## Sc5PtAu4 (space group P4/mmm), (110) surface plane, 7.1 Å film
DFT-r2SCAN results
WF: 3.60 eV

## AlIn3SbTe3 (space group Immm)
DFT-r2SCAN results
density ρ: 6.392 g/cm3
mean nearest-neighbour (NN) spacing: 2.954 Å
lattice parameter a: 6.091 Å
unit-cell parameter b: 6.161 Å
c-axis lattice parameter: 12.13 Å
average distance d_avg from In to the 6 nearest atoms: 3.073 Å

## Cd2Zn2S3Se (space group R3m), (11-20) surface plane, 8.0 Å film
DFT-PBEsol results
surface energy per unit area: 0.40 J/m2

## Y3Au4Ga2 (space group C2/m), (110) surface plane, 8.2 Å film
DFT-HSE06 results
WF: 3.46 eV

## AlAsO4 (space group Cmmm), (100) surface plane, 9.0 Å film
vdW-DF3-opt1 results
surface energy per unit area: 2.34 J/m2

## Li2YScSe4 (space group P2/m), hafnium substitutional on scandium (HfSc), 1 in 4
optB88-vdW results
remark: doubtful: it includes the strain energy of another functional's geometry
ΔE_sub: 1.44 eV

## Sr3YPd8 (space group Cm), neutral vacancy on the palladium sublattice (VPd) (site 1 of 4), 36-atom cell
DFT-HSE06 results
density of states within about 0.4 eV of the Fermi energy: 0.341 states/eV per atom

## TiRh5Zn2 (space group I4/mmm)
DFT-r2SCAN results
lattice parameter a: 3.949 Å
c-axis lattice parameter: 14.03 Å
density ρ: 10.52 g/cm3
mean nearest-neighbour (NN) spacing: 2.623 Å
min. internuclear distance: 2.608 Å

## Ni5Sn7 (space group I4mm), bismuth substitutional on tin (BiSn) (site 3 of 3), 1 in 21
HSE03 results
density of states within about 0.4 eV of the Fermi energy: 0.354 states/eV per atom

## SrNi4Sn2 (space group I4/mcm), (101) surface plane, 5.5 Å film
DFT-HSE06 results
density of states within about 0.2 eV of the Fermi energy: 0.414 states/eV per atom

## La2Ni2Ga (space group Cmmm), (100) surface, 9.8 Å film
DFT-PBEsol results
density of states within about 0.2 eV of the Fermi energy: 0.817 states/eV per atom

## Pb4Cd2O4Br3Cl (space group P1)
B3PW91 results
remark: doubtful: it includes the strain energy of another functional's geometry
enthalpy of mixing ΔH_mix from the C2/m end members Pb2CdO2Cl2 and Pb2CdO2Br2: 0.784 meV atom⁻¹

## Mg4CuZn (space group I422)
PET-MAD-S 1.6 (machine-learned potential) results
elastic constant C44: 35.33 GPa
Poisson's ratio ν_H in the Hill approximation: 0.294

## Ni2HfGe2 (space group I4/mmm), (100) surface, 7.6 Å film
TASK results
density of states within about 0.2 eV of the Fermi energy: 0.814 states/eV per atom

## Pb3Sn2SeTe4 (space group I4/mmm)
optB88-vdW results
cell volume per atom: 34.5 Å³ per atom

## Sr2Zn4InAl3 (space group P-4m2), neutral vacancy on the zinc sublattice (VZn) (site 2 of 3), 30-atom cell, from the pure elements
DFT-HSE06 results
remark: doubtful: it includes the strain energy of another functional's geometry
energy of formation: 1.19 eV